At the r2SCAN+D3(BJ) level, N incorporated on the O sublattice (site 5 of 5) in Ba2O6SnTi (Pmm2, orthorhombic) (1 in 24) (remark: doubtful: it includes the strain energy of another functional's geometry) shows a substitution energy of 5.18 eV.

According to PET-OMat-S (machine-learned potential), Cl incorporated on the C sublattice in CCa2Si3 (R32, rhombohedral) (1 in 4) has a substitution energy of -1.88 eV.

According to revTPSS, Si substituting for N (site 5 of 6) in ScAl5N6 (Cm) (1 in 18) (remark: doubtful: it includes the strain energy of another functional's geometry) has a substitution energy of 6.48 eV.

According to PBE+D3(BJ), Mo incorporated on the W sublattice (site 3 of 3) in NbSe8W3 (Pmm2, orthorhombic) (1 in 6) has a substitution energy of -0.38 eV.

At the r2SCAN level, Sb incorporated on the Te sublattice (site 6 of 6) in ordered Mg0.375Cd0.625Se0.25Te0.75 (Cm, monoclinic) (1 in 18) (remark: doubtful: it includes the strain energy of another functional's geometry) shows a substitution energy of 1.93 eV.

At the PET-OMat-S+D3(BJ) (machine-learned potential) level, N substituting for As in InAs (P3m1) (1 in 18) shows a substitution energy of 1.10 eV.

According to LDA, P incorporated on the S sublattice (site 3 of 4) in MoReS4 (P-1, triclinic) (1 in 16) (remark: doubtful: it includes the strain energy of another functional's geometry) has a substitution energy of 0.55 eV.

According to SevenNet-l3i5 (machine-learned potential), In incorporated on the W sublattice (site 1 of 2) in C2SiW (P3m1, trigonal) (1 in 8) has a substitution energy of 2.46 eV.

At the PBE+D3 level, Sn incorporated on the Sb sublattice (site 2 of 2) in a sheet of ordered Sb2S1.5Te1.5 (1 in 8) (remark: doubtful: it includes the strain energy of another functional's geometry) shows a substitution energy of -0.15 eV.

At the PBEsol level, Ni incorporated on the P sublattice in rock-salt PSn (Fm-3m, cubic) (1 in 16) shows a substitution energy of 0.44 eV.

At the LDA level, Zn incorporated on the Al sublattice in chalcopyrite AlCuTe2 (1 in 8) (remark: doubtful: it includes the strain energy of another functional's geometry) shows a substitution energy of 0.48 eV.

At the SevenNet-l3i5 (machine-learned potential) level, I incorporated on the Te sublattice (next to 1 Te) in BaTe4Th (C2/m, monoclinic) (1 in 24) shows a substitution energy of -0.15 eV.

At the LDA level, Sb incorporated on the Se sublattice in ordered W0.5Mo0.5Se0.5Te1.5 (P3m1, trigonal) (1 in 4) (remark: doubtful: it includes the strain energy of another functional's geometry) shows a substitution energy of 1.60 eV.

According to r2SCAN, Mo incorporated on the vanadium sublattice in N3V2 (P-3m1, trigonal) (1 in 14) has a substitution energy of 1.24 eV.

According to optB88-vdW, Hf incorporated on the Ta sublattice in N3Nb2Ta (Amm2, orthorhombic) (1 in 5) (remark: doubtful: it includes the strain energy of another functional's geometry) has a substitution energy of -0.46 eV.

At the PBE level, Sb substituting for Pb in vacancy-ordered double perovskite Cs2PbCl6 (Fm-3m) (1 in 4) shows a substitution energy of -0.39 eV.